First-principles data

Task: estimate the rVV10 result for a sheet of SbS2 in C2/m (1 layer).
Answer: IP 4.9 eV

Task: estimate the r2SCAN result for neutral V(Li) in LiF2H in P63/mmc (calculated in a cell of 32 atoms).
Answer: total spin magnetic moment of the cell 1 μ_B and largest atomic spin magnetic moment 0.134 μ_B

Q: What does HSE06 give for the TiCuGe (010) surface in Pnma (7.6 Å thin film)?
A: The work function is 4.3 eV.

Task: estimate the SOGGA result for neutral B(i) in In3Cu2Au3Pd in P-62m (calculated in a cell of 27 atoms).
Answer: density of states within about 0.4 eV of the Fermi energy 0.288 states/eV per atom

Q: What does r²SCAN+SOC give for the MoWNb (100) surface in C2/m (7.8 Å thin film)?
A: The density of states within about 0.2 eV of the Fermi energy is 0.857 states/eV per atom.

Q: What does RS-DDH give for Zn3Rb2O4 in C2/c?
A: The computed widest band gap in the vicinity of the Fermi level is 4.084 eV and the computed energy gap between occupied and unoccupied states is 4.084 eV.

Task: estimate the PBEsol result for neutral Cr(Ni) (next to 12 Ni) in Ni3Cr in P4/mmm (calculated in a cell of 36 atoms).
Answer: density of states within about 0.4 eV of the Fermi energy 1.388 states/eV per atom, spin polarisation of the electronic states near the Fermi level 0.64 %, total spin magnetic moment of the cell 1.973 μ_B and largest atomic spin magnetic moment 0.963 μ_B

Q: What does HISS give for the CdCu2SiS3Se (010) surface in Cm (15.5 Å thin film)?
A: The computed lowest direct bandgap is 2.902 eV.